Cu$_2$CoTeO$_6$ [I2$_1$2$_1$2$_1$] by r2SCAN+U → largest atomic moment 2.58 μB, magnetisation 0.00 T, lead of parallel spins over the best other order -11 meV per magnetic atom
NiNb$_2$O$_4$(SeO$_3$)$_2$ [P$\bar{1}$] by r2SCAN+U → density 4.75 g/cm³, energy above competing phases 27 meV/atom